monoclinic WTa6 (space group C2/m); r2SCAN; (ρλ)_max (worst transport axis): 8.88 ×10⁻¹⁶ Ω m²
tetragonal AuCu2Ca5 (space group I4/mcm); r2SCAN; (ρλ)_max (worst transport axis): 25.1 ×10⁻¹⁶ Ω m²
rhombohedral Zn2RuMgY4 (space group R-3m); r2SCAN; (ρλ)_max (worst transport axis): 35.1 ×10⁻¹⁶ Ω m²
hexagonal PdRh5Ti3 (space group P63/mcm); r2SCAN; (ρλ)_max (worst transport axis): 23.1 ×10⁻¹⁶ Ω m²
Mg4PtSi2 (space group R-3m); r2SCAN; (ρλ)_max (worst transport axis): 19.8 ×10⁻¹⁶ Ω m²
monoclinic Pd4Y3La (space group Pm); r2SCAN; (ρλ)_max (worst transport axis): 27.3 ×10⁻¹⁶ Ω m²
Cs5BaBr6 (space group C2/m); r2SCAN+rVV10; (ρλ)_max (worst transport axis): 103 ×10⁻¹⁶ Ω m²
tetragonal Pd2TiHf (space group P4/mmm); r2SCAN; (ρλ)_max (worst transport axis): 14.3 ×10⁻¹⁶ Ω m²
Ba4MgAg (space group P4/mmm); r2SCAN; (ρλ)_max (worst transport axis): 139 ×10⁻¹⁶ Ω m²; spin polarization of the current: 6 %
trigonal Cr2AsTe6 (space group P-31m); r2SCAN+rVV10; (ρλ)_max (worst transport axis): 35.8 ×10⁻¹⁶ Ω m²
MgAu2In (space group P2/m); r2SCAN; (ρλ)_max (worst transport axis): 11.4 ×10⁻¹⁶ Ω m²
tetragonal CuPt5Rh4 (space group P4/mmm); r2SCAN; (ρλ)_max (worst transport axis): 10.5 ×10⁻¹⁶ Ω m²; spin polarization of the current: 3 %
orthorhombic Ir5NbHf6 (space group Cmmm); r2SCAN; (ρλ)_max (worst transport axis): 16.1 ×10⁻¹⁶ Ω m²
Pt2CoGe (space group Fmmm); r2SCAN; (ρλ)_max (worst transport axis): 82.3 ×10⁻¹⁶ Ω m²
monoclinic Sn2AgSr8 (space group C2/m); r2SCAN; (ρλ)_max (worst transport axis): 149 ×10⁻¹⁶ Ω m²; spin polarization of the current: 12 %
monoclinic Bi3Au2 (space group P21/m); r2SCAN+rVV10; (ρλ)_max (worst transport axis): 26.1 ×10⁻¹⁶ Ω m²